compound  symmetry  method  result
HfGeO4  I-4m2, #119  PBEsol  optical birefringence (extraordinary minus ordinary) 0.012
NbP2  C2/m  HSE06  lowest zone-centre optic mode frequency (negative when imaginary) 183.3 cm^-1